Simulation summary

r2SCAN predicts that Gd2CdSe4 (Fd-3m, no. 227) has a maximum magnetic moment on an individual atom of 6.99 μ_B, a volume magnetization μ0M of 0.00 T and an energy advantage of parallel spin alignment over the best alternative arrangement of -2 meV per magnetic atom. r²SCAN+rVV10 gives Tl2MgZrSe4 (I-42m, no. 121) a calculated band-gap energy of 1.55 eV.